Calculated properties

CeMg (space group P4/mmm, tetragonal); r²SCAN; ΔEf: -0.02 eV per atom [measured: CeMg (CsCl type, Pm-3m): formation enthalpy = -3.85 kcal/mol (298 K)]
La3Mg2Ni4 (space group C2/m, monoclinic); r²SCAN; ΔEf: -0.19 eV per atom
Tl2AgVS4 (space group C2/c); r²SCAN+rVV10; ΔEf: -0.66 eV per atom
La3Ir2In4 (space group P-6, hexagonal); r²SCAN; ΔEf: -0.75 eV per atom
KHg2RuCl8 (space group P-1, triclinic); r²SCAN+rVV10; ΔEf: -1.08 eV per atom
Sc3Pt4Ge4 (space group Immm, orthorhombic); r²SCAN; ΔEf: -0.97 eV per atom
C13H8Co2MoO7 (space group P-1, triclinic); r²SCAN+rVV10; ΔEf: -0.36 eV per atom
Nd2Sb (space group I4/mmm, tetragonal); r²SCAN+rVV10; ΔEf: -1.04 eV per atom
Ba3Cu2Zn4 (space group P-6m2, hexagonal); r²SCAN; ΔEf: -0.13 eV per atom
LaAuZn4 (space group Cmcm, orthorhombic); r²SCAN; ΔEf: -0.35 eV per atom
Sb2(HPO3)3 (space group P-1, triclinic); r²SCAN; ΔEf: -1.61 eV per atom
Fe5Co3 (space group Immm, orthorhombic); r²SCAN; ΔEf: -0.18 eV per atom
SnGe4Se5 (space group C2/m); r²SCAN; ΔEf: -0.18 eV per atom
La2Pt3InAl4 (space group P-4m2, tetragonal); r²SCAN; ΔEf: -1.03 eV per atom
Y2RhIrGa4 (space group Amm2, orthorhombic); r²SCAN; ΔEf: -0.84 eV per atom
Yb2Cu2O5 (space group Pna21); r²SCAN; ΔEf: -2.24 eV per atom
Sc3Cu4Sn4 (space group Immm, orthorhombic); r²SCAN; ΔEf: -0.43 eV per atom
CsGeICl2 (space group Cm, monoclinic); r²SCAN+rVV10; ΔEf: -1.36 eV per atom
ThInH (space group Cmcm, orthorhombic); r²SCAN; ΔEf: -0.55 eV per atom
Ti2CuZn8 (space group C2/m); r²SCAN; ΔEf: -0.12 eV per atom
LuScCCl2 (space group P3m1, trigonal); r²SCAN+rVV10; ΔEf: -1.87 eV per atom
CdSiTeO6 (space group P-31c, trigonal); r²SCAN; ΔEf: -1.78 eV per atom
ZrV(PO4)3 (space group R3c); r²SCAN; ΔEf: -2.63 eV per atom
Rh2SnP (space group P21/c, monoclinic); r²SCAN; ΔEf: -0.70 eV per atom